Calculated properties

an unsupported (001) nanosheet comprising 6 cationic layers of orthorhombic Pca21-HfO2 ([001] polar axis, 1×2 in-plane supercell, 1 extra O²⁻ on the positive surface and 1 missing from the negative surface per 52 Å²) was studied in r2SCAN+rVV10 (remark: not checked against measurements), where its surface stress along the cell's 5.01 Å edge (positive if tensile) equals -0.10 N/m, its surface stress perpendicular to the cell's 5.01 Å edge (positive if tensile) equals 1.55 N/m and its magnitude of the shear surface stress along the cell's 5.01 Å edge equals 0.55 N/m.